Computed values

| formula | system | method | remark | result |
|---|---|---|---|---|
| gaseous IrCl(CO)⁺ | doublet, cation of: carbonylchloroiridium | ωB97X-D3(BJ) | - | zero-point energy 0.266 eV |
| bare (111)-oriented iridium surface | Cl atom (bonded to 3 Ir of the surface; one of 2 alike) of reacted PCl3 (split into ClP (on Ir) and 2 × Cl (on Ir)), coverage 0.98 per nm² | r2SCAN ΔSCF on r2SCAN+rVV10 geometries | not checked against measurements; other products may be lower | core-level Cl 2p3/2 binding-energy shift (relative to Cl bonded to P in gaseous PCl3, after adding the adsorbate-free surface's work function) -2.21 eV; initial-state part of the Cl 2p3/2 shift (relative to Cl bonded to P in gaseous PCl3, after adding the adsorbate-free surface's work function) 1.17 eV; final-state (screening) part of the Cl 2p3/2 shift (relative to Cl bonded to P in gaseous PCl3, after adding the adsorbate-free surface's work function) -3.38 eV |
| an isolated pair of neutral K and Re atoms | lowest electronic state found, relative to the separate atoms | scalar-relativistic CCSD(T) | not checked against measurements; lacks spin-orbit coupling, which matters here | interaction energy (1 Å apart) 143.8 eV; interaction energy (1.1 Å apart) 92.60 eV; interaction energy (1.2 Å apart) 61.14 eV; interaction energy (1.3 Å apart) 41.09 eV; interaction energy (1.4 Å apart) 27.78 eV; interaction energy (1.5 Å apart) 18.72 eV |
| fourth transition state in the aqueous cleavage of the Si-N bond of Si(NH2)2F-NHSiH3 (a cluster model of silicon nitride) by water | 1 further explicit water, in pure water, associative path; at this point: Si-N breaks | ωB97M-V/SMD//B3LYP-D4 | - | Si-N Wiberg bond order (bond to the leaving group) 0.14; intrinsic atomic orbital charge on the central Si 1.83 e; intrinsic atomic orbital charge on the leaving N -0.99 e |